First-principles data

Tl5BiF8 (space group R-3m) / r2SCAN shifted to the HSE06 gap with spin–orbit coupling / lowest photon energy with direct absorption coefficient α_dir ≥ 1 μm⁻¹: 4.02 eV / calculated absorption onset energy minus bandgap: 0.03 eV / lowest photon energy with direct absorption coefficient α_dir ≥ 10 μm⁻¹: 4.55 eV / coefficient of direct absorption for 589 nm light: 0.00 per μm / ideal solar cell efficiency for a 0.5 μm thick absorber with direct absorption only: 0.0 %
C8H10CoN4O6S2 (space group P-1) / r2SCAN+rVV10 shifted to the HSE06 gap / lowest photon energy with direct absorption coefficient α_dir ≥ 1 μm⁻¹: 4.29 eV / calculated absorption onset energy minus bandgap: 0.60 eV / lowest photon energy with direct absorption coefficient α_dir ≥ 10 μm⁻¹: 5.08 eV / coefficient of direct absorption for 589 nm light: 0.00 per μm / ideal solar cell efficiency for a 0.5 μm thick absorber with direct absorption only: 0.1 %
K2CaZn2Se4 (space group C2/m) / r2SCAN+rVV10 shifted to the HSE06 gap / lowest photon energy with direct absorption coefficient α_dir ≥ 1 μm⁻¹: 2.93 eV / calculated absorption onset energy minus bandgap: 0.15 eV / lowest photon energy with direct absorption coefficient α_dir ≥ 10 μm⁻¹: 4.12 eV / coefficient of direct absorption for 589 nm light: 0.00 per μm / ideal solar cell efficiency for a 0.5 μm thick absorber with direct absorption only: 5.0 %
Rb4Mo5O15(SeO3)2·2H2O (space group C2) / r2SCAN shifted to the HSE06 gap / lowest photon energy with direct absorption coefficient α_dir ≥ 1 μm⁻¹: 4.21 eV / calculated absorption onset energy minus bandgap: 0.10 eV / lowest photon energy with direct absorption coefficient α_dir ≥ 10 μm⁻¹: 4.95 eV / coefficient of direct absorption for 589 nm light: 0.00 per μm / ideal solar cell efficiency for a 0.5 μm thick absorber with direct absorption only: 0.0 %
Rb2GeO2Se (space group C2/m) / r2SCAN+rVV10 shifted to the HSE06 gap / lowest photon energy with direct absorption coefficient α_dir ≥ 1 μm⁻¹: 3.88 eV / calculated absorption onset energy minus bandgap: 0.18 eV / lowest photon energy with direct absorption coefficient α_dir ≥ 10 μm⁻¹: 5.12 eV / coefficient of direct absorption for 589 nm light: 0.00 per μm / ideal solar cell efficiency for a 0.5 μm thick absorber with direct absorption only: 0.3 %
SrMn3(CO3)4 (space group R32) / r2SCAN+U shifted to the HSE06 gap / lowest photon energy with direct absorption coefficient α_dir ≥ 1 μm⁻¹: 5.33 eV / calculated absorption onset energy minus bandgap: 0.10 eV / lowest photon energy with direct absorption coefficient α_dir ≥ 10 μm⁻¹: 5.83 eV / coefficient of direct absorption for 589 nm light: 0.00 per μm / ideal solar cell efficiency for a 0.5 μm thick absorber with direct absorption only: 0.0 %
Y3Ga5ZrO14 (space group P321) / r2SCAN shifted to the HSE06 gap / lowest photon energy with direct absorption coefficient α_dir ≥ 1 μm⁻¹: 5.59 eV / calculated absorption onset energy minus bandgap: 0.06 eV / lowest photon energy with direct absorption coefficient α_dir ≥ 10 μm⁻¹: 6.23 eV / coefficient of direct absorption for 589 nm light: 0.00 per μm / ideal solar cell efficiency for a 0.5 μm thick absorber with direct absorption only: 0.0 %
SrPbMnCl6 (space group P-31c) / r2SCAN+U+rVV10 shifted to the HSE06 gap / lowest photon energy with direct absorption coefficient α_dir ≥ 1 μm⁻¹: 4.75 eV / calculated absorption onset energy minus bandgap: 0.08 eV / lowest photon energy with direct absorption coefficient α_dir ≥ 10 μm⁻¹: 4.94 eV / coefficient of direct absorption for 589 nm light: 0.00 per μm / ideal solar cell efficiency for a 0.5 μm thick absorber with direct absorption only: 0.0 %
RbKAl2Br8 (space group R-3) / r2SCAN+rVV10 shifted to the HSE06 gap / lowest photon energy with direct absorption coefficient α_dir ≥ 1 μm⁻¹: 5.84 eV / calculated absorption onset energy minus bandgap: 0.20 eV / lowest photon energy with direct absorption coefficient α_dir ≥ 10 μm⁻¹: 6.52 eV / coefficient of direct absorption for 589 nm light: 0.00 per μm / ideal solar cell efficiency for a 0.5 μm thick absorber with direct absorption only: 0.0 %
BaEuF5 (space group C2/c) / r2SCAN shifted to the HSE06 gap / lowest photon energy with direct absorption coefficient α_dir ≥ 1 μm⁻¹: 5.32 eV / calculated absorption onset energy minus bandgap: 0.02 eV / lowest photon energy with direct absorption coefficient α_dir ≥ 10 μm⁻¹: 6.90 eV / coefficient of direct absorption for 589 nm light: 0.00 per μm / ideal solar cell efficiency for a 0.5 μm thick absorber with direct absorption only: 0.0 %
Co(VO)2(PO4)2 (space group P21/c) / r2SCAN+U shifted to the HSE06 gap / lowest photon energy with direct absorption coefficient α_dir ≥ 1 μm⁻¹: 3.40 eV / calculated absorption onset energy minus bandgap: 0.03 eV / lowest photon energy with direct absorption coefficient α_dir ≥ 10 μm⁻¹: 4.63 eV / coefficient of direct absorption for 589 nm light: 0.00 per μm / ideal solar cell efficiency for a 0.5 μm thick absorber with direct absorption only: 1.3 %
H3PO4 (space group P21/c) / r2SCAN+rVV10 shifted to the HSE06 gap / lowest photon energy with direct absorption coefficient α_dir ≥ 1 μm⁻¹: 8.73 eV / calculated absorption onset energy minus bandgap: 0.74 eV / lowest photon energy with direct absorption coefficient α_dir ≥ 10 μm⁻¹: 9.68 eV / coefficient of direct absorption for 589 nm light: 0.00 per μm / ideal solar cell efficiency for a 0.5 μm thick absorber with direct absorption only: 0.0 %
LaAsO3 (space group R-3m) / r2SCAN+rVV10 shifted to the HSE06 gap / lowest photon energy with direct absorption coefficient α_dir ≥ 1 μm⁻¹: 5.43 eV / calculated absorption onset energy minus bandgap: 0.16 eV / lowest photon energy with direct absorption coefficient α_dir ≥ 10 μm⁻¹: 5.52 eV / coefficient of direct absorption for 589 nm light: 0.00 per μm / ideal solar cell efficiency for a 0.5 μm thick absorber with direct absorption only: 0.0 %
AgPO2F2 (space group C2/c) / r2SCAN shifted to the HSE06 gap / lowest photon energy with direct absorption coefficient α_dir ≥ 1 μm⁻¹: 4.76 eV / calculated absorption onset energy minus bandgap: 1.18 eV / lowest photon energy with direct absorption coefficient α_dir ≥ 10 μm⁻¹: 7.40 eV / coefficient of direct absorption for 589 nm light: 0.00 per μm / ideal solar cell efficiency for a 0.5 μm thick absorber with direct absorption only: 0.0 %
Rb2KTmF6 (space group C2/m) / r2SCAN shifted to the HSE06 gap (remark: 4f levels left out) / lowest photon energy with direct absorption coefficient α_dir ≥ 1 μm⁻¹: 8.67 eV / calculated absorption onset energy minus bandgap: 0.16 eV / lowest photon energy with direct absorption coefficient α_dir ≥ 10 μm⁻¹: 9.54 eV / coefficient of direct absorption for 589 nm light: 0.00 per μm / ideal solar cell efficiency for a 0.5 μm thick absorber with direct absorption only: 0.0 %
CuSb2Xe4F20 (space group I-4) / r2SCAN+rVV10 shifted to the HSE06 gap / lowest photon energy with direct absorption coefficient α_dir ≥ 1 μm⁻¹: 5.44 eV / calculated absorption onset energy minus bandgap: 0.93 eV / lowest photon energy with direct absorption coefficient α_dir ≥ 10 μm⁻¹: 6.82 eV / coefficient of direct absorption for 589 nm light: 0.00 per μm / ideal solar cell efficiency for a 0.5 μm thick absorber with direct absorption only: 0.0 %
strontium orthogermanate (space group I4/mmm) / r2SCAN shifted to the HSE06 gap / lowest photon energy with direct absorption coefficient α_dir ≥ 1 μm⁻¹: 5.04 eV / calculated absorption onset energy minus bandgap: 0.44 eV / lowest photon energy with direct absorption coefficient α_dir ≥ 10 μm⁻¹: 5.61 eV / coefficient of direct absorption for 589 nm light: 0.00 per μm / ideal solar cell efficiency for a 0.5 μm thick absorber with direct absorption only: 0.0 %
MgAl2Si6O16 (space group P1) / r2SCAN shifted to the HSE06 gap / lowest photon energy with direct absorption coefficient α_dir ≥ 1 μm⁻¹: 7.37 eV / calculated absorption onset energy minus bandgap: 0.76 eV / lowest photon energy with direct absorption coefficient α_dir ≥ 10 μm⁻¹: 8.81 eV / coefficient of direct absorption for 589 nm light: 0.00 per μm / ideal solar cell efficiency for a 0.5 μm thick absorber with direct absorption only: 0.0 %
PbYIO6 (space group P-31c) / r2SCAN shifted to the HSE06 gap / lowest photon energy with direct absorption coefficient α_dir ≥ 1 μm⁻¹: 3.46 eV / calculated absorption onset energy minus bandgap: 0.16 eV / lowest photon energy with direct absorption coefficient α_dir ≥ 10 μm⁻¹: 4.01 eV / coefficient of direct absorption for 589 nm light: 0.00 per μm / ideal solar cell efficiency for a 0.5 μm thick absorber with direct absorption only: 1.4 %
LiMnTiO4 (space group C2/c) / r2SCAN+U shifted to the HSE06 gap / lowest photon energy with direct absorption coefficient α_dir ≥ 1 μm⁻¹: 2.88 eV / calculated absorption onset energy minus bandgap: 0.20 eV / lowest photon energy with direct absorption coefficient α_dir ≥ 10 μm⁻¹: 3.45 eV / coefficient of direct absorption for 589 nm light: 0.00 per μm / ideal solar cell efficiency for a 0.5 μm thick absorber with direct absorption only: 5.5 %
Ba3Sc(CO3)F7 (space group Cmcm) / r2SCAN shifted to the HSE06 gap / lowest photon energy with direct absorption coefficient α_dir ≥ 1 μm⁻¹: 7.72 eV / calculated absorption onset energy minus bandgap: 0.57 eV / lowest photon energy with direct absorption coefficient α_dir ≥ 10 μm⁻¹: 8.14 eV / coefficient of direct absorption for 589 nm light: 0.00 per μm / ideal solar cell efficiency for a 0.5 μm thick absorber with direct absorption only: 0.0 %
SrSnBr4 (space group C2/m) / r2SCAN+rVV10 shifted to the HSE06 gap / lowest photon energy with direct absorption coefficient α_dir ≥ 1 μm⁻¹: 3.40 eV / calculated absorption onset energy minus bandgap: 0.23 eV / lowest photon energy with direct absorption coefficient α_dir ≥ 10 μm⁻¹: 4.12 eV / coefficient of direct absorption for 589 nm light: 0.00 per μm / ideal solar cell efficiency for a 0.5 μm thick absorber with direct absorption only: 1.6 %
C9H15N5O3 (space group P-1) / r2SCAN+rVV10 shifted to the HSE06 gap / lowest photon energy with direct absorption coefficient α_dir ≥ 1 μm⁻¹: 3.96 eV / calculated absorption onset energy minus bandgap: 0.92 eV / lowest photon energy with direct absorption coefficient α_dir ≥ 10 μm⁻¹: 4.05 eV / coefficient of direct absorption for 589 nm light: 0.00 per μm / ideal solar cell efficiency for a 0.5 μm thick absorber with direct absorption only: 1.0 %
NaSrInCl6 (space group P-31c) / r2SCAN+rVV10 shifted to the HSE06 gap / lowest photon energy with direct absorption coefficient α_dir ≥ 1 μm⁻¹: 5.01 eV / calculated absorption onset energy minus bandgap: 0.06 eV / lowest photon energy with direct absorption coefficient α_dir ≥ 10 μm⁻¹: 5.41 eV / coefficient of direct absorption for 589 nm light: 0.00 per μm / ideal solar cell efficiency for a 0.5 μm thick absorber with direct absorption only: 0.0 %
Zr2ON2 (space group P1) / r2SCAN shifted to the HSE06 gap / lowest photon energy with direct absorption coefficient α_dir ≥ 1 μm⁻¹: 3.36 eV / calculated absorption onset energy minus bandgap: 0.50 eV / lowest photon energy with direct absorption coefficient α_dir ≥ 10 μm⁻¹: 3.94 eV / coefficient of direct absorption for 589 nm light: 0.00 per μm / ideal solar cell efficiency for a 0.5 μm thick absorber with direct absorption only: 2.1 %
Na4P2O7 (space group P212121) / r2SCAN shifted to the HSE06 gap / lowest photon energy with direct absorption coefficient α_dir ≥ 1 μm⁻¹: 7.29 eV / calculated absorption onset energy minus bandgap: 0.95 eV / lowest photon energy with direct absorption coefficient α_dir ≥ 10 μm⁻¹: 8.14 eV / coefficient of direct absorption for 589 nm light: 0.00 per μm / ideal solar cell efficiency for a 0.5 μm thick absorber with direct absorption only: 0.0 %
NaTlPb2Cl6 (space group R3) / r2SCAN shifted to the HSE06 gap with spin–orbit coupling / lowest photon energy with direct absorption coefficient α_dir ≥ 1 μm⁻¹: 3.20 eV / calculated absorption onset energy minus bandgap: 0.03 eV / lowest photon energy with direct absorption coefficient α_dir ≥ 10 μm⁻¹: 3.77 eV / coefficient of direct absorption for 589 nm light: 0.00 per μm / ideal solar cell efficiency for a 0.5 μm thick absorber with direct absorption only: 2.6 %
NaCeSiS4 (space group P21/m) / r2SCAN shifted to the HSE06 gap / lowest photon energy with direct absorption coefficient α_dir ≥ 1 μm⁻¹: 3.55 eV / calculated absorption onset energy minus bandgap: 0.10 eV / lowest photon energy with direct absorption coefficient α_dir ≥ 10 μm⁻¹: 5.67 eV / coefficient of direct absorption for 589 nm light: 0.00 per μm / ideal solar cell efficiency for a 0.5 μm thick absorber with direct absorption only: 0.5 %
SbO(AsO4) (space group C2/c) / r2SCAN shifted to the HSE06 gap / lowest photon energy with direct absorption coefficient α_dir ≥ 1 μm⁻¹: 4.48 eV / calculated absorption onset energy minus bandgap: 0.48 eV / lowest photon energy with direct absorption coefficient α_dir ≥ 10 μm⁻¹: 5.15 eV / coefficient of direct absorption for 589 nm light: 0.00 per μm / ideal solar cell efficiency for a 0.5 μm thick absorber with direct absorption only: 0.0 %
KSr2ScCl8 (space group P2/m) / r2SCAN+rVV10 shifted to the HSE06 gap / lowest photon energy with direct absorption coefficient α_dir ≥ 1 μm⁻¹: 5.38 eV / calculated absorption onset energy minus bandgap: 0.09 eV / lowest photon energy with direct absorption coefficient α_dir ≥ 10 μm⁻¹: 5.70 eV / coefficient of direct absorption for 589 nm light: 0.00 per μm / ideal solar cell efficiency for a 0.5 μm thick absorber with direct absorption only: 0.0 %
CsYP4O12 (space group P21/c) / r2SCAN shifted to the HSE06 gap / lowest photon energy with direct absorption coefficient α_dir ≥ 1 μm⁻¹: 8.09 eV / calculated absorption onset energy minus bandgap: 0.43 eV / lowest photon energy with direct absorption coefficient α_dir ≥ 10 μm⁻¹: 8.45 eV / coefficient of direct absorption for 589 nm light: 0.00 per μm / ideal solar cell efficiency for a 0.5 μm thick absorber with direct absorption only: 0.0 %
Ra2InO3Cl (space group P4/nmm) / r2SCAN shifted to the HSE06 gap / lowest photon energy with direct absorption coefficient α_dir ≥ 1 μm⁻¹: 3.58 eV / calculated absorption onset energy minus bandgap: 0.62 eV / lowest photon energy with direct absorption coefficient α_dir ≥ 10 μm⁻¹: 4.17 eV / coefficient of direct absorption for 589 nm light: 0.00 per μm / ideal solar cell efficiency for a 0.5 μm thick absorber with direct absorption only: 0.8 %